β-Sr2SiO4 in P21/c / r²SCAN / calculated largest gap near EF: 5.399 eV / calculated ε(lowest unoccupied) − ε(highest occupied): 5.399 eV
TiSnSSe3 in Pm, sheet, 2 ML / r2SCAN+D3(BJ) / nearest-neighbor distance averaged over all atoms: 2.550 Å / thickness d from the bottommost to the topmost atom: 9.218 Å / mean spacing of neighbouring layers: 6.086 Å
Sc3Ru2Ni in P4/mmm, Fe_Ni defect, substitution level 1/4 / PBEsol+SOC / density of states within about 0.4 eV of the Fermi energy: 0.677 states/eV per atom / total magnetic moment per cell: 2.242 μB / maximum spin magnetic moment on a single atom: 2.249 μB / maximum on-site orbital magnetic moment (absolute value): 0.118 μB
SnGe2 in Imma / PET-OMat-S (machine-learned potential) / mean atomic volume: 28 Å3/atom
Y2CS in R-3m, Si substituting for C, 1 in 7 / HSE / calculated ε(lowest unoccupied) − ε(highest occupied): 0.194 eV
CdInAsS (11-20) surface in R3m, film thickness 8.5 Å / GGA-PBEsol / valence band maximum below the vacuum level: 5.4 eV
pyrite-type ruthenium(IV) oxide / r²SCAN / density of states within about 0.4 eV of the Fermi energy: 0.511 states/eV per atom
corundum-type In2O3 in R-3c, Si substituting for O, 1 in 18 / DD-r2SCANH / calculated largest gap near EF: 1.586 eV / calculated ε(lowest unoccupied) − ε(highest occupied): 1.586 eV; vs experimental value: undoped In2O3 (corundum (α), R-3c): optical gap = 3.7 eV
TiW5PtAl in Pmm2 / r²SCAN / E_f: -0.1 eV/atom
lithium hexafluorogermanate (101) surface in P42/mnm, film thickness 8.1 Å / HSE / conduction band minimum below the vacuum level: 1.7 eV
Hf6VAs2 (10-10) surface in P-62m, film thickness 19.1 Å / GGA-PBEsol / γ_surf: 1.7 J m-2
MgHf4InN2 in P-6m2 / r2SCAN+rVV10 / density of states within about 0.4 eV of the Fermi energy: 0.395 states/eV per atom
Co3Rh2PtNi2 in Cm / r²SCAN / mean Co–neighbor distance (12 nearest neighbors): 2.577 Å / mean Rh–neighbor distance (12 nearest neighbors): 2.601 Å
ordered MoS0.5Te1.5 in P-6m2, Nb_Mo defect (site 1 of 3), substitution level 1/12 / vdW-DF (remark: doubtful) / total magnetic moment per cell: 0.119 μB / maximum spin magnetic moment on a single atom: 0.041 μB
TiPdTe4 in P-3m1 / HISS / density of states within about 0.4 eV of the Fermi energy: 0.351 states/eV per atom
CuTiGe in I4/mmm, Al_Ge defect, substitution level 1/18 / HSE / density of states within about 0.4 eV of the Fermi energy: 0.303 states/eV per atom